Q: What does DFT-LDA give for tetragonal AgCuAl₂Se₄ (space group I-42m, no. 121)?
A: The V/N is 22 Å3/atom.

Task: estimate the r2SCAN meta-GGA result for tetragonal BeAg₂TiSe₄ (space group I-4, no. 82) (2 GPa).
Answer: V/N 23 Å3/atom

Task: estimate the EAM (force field) result for monoclinic Ni₂AgAu (space group P2/m, no. 10).
Answer: V/N 14 Å3/atom

Q: What does DFT (PBEsol) give for monoclinic HgZnSSe (space group Cm, no. 8)?
A: The V/N is 24 Å3/atom.

Task: estimate the mBEEF result for tetragonal HfSbBi (space group P4/nmm, no. 129).
Answer: V/N 25 Å3/atom

Task: estimate the HSE06 hybrid DFT result for cubic NiPd₂Zn (space group Fm-3m, no. 225).
Answer: V/N 14 Å3/atom

Q: What does r2SCAN meta-GGA give for orthorhombic B₄PAsSb₂ (space group Amm2, no. 38) (under biaxial strain of +0.75% in the (010) plane)?
A: The V/N is 15 Å3/atom.

Q: What does GAM give for antiperovskite Sr3NSb (space group Pm-3m)?
A: The V/N is 30 Å3/atom.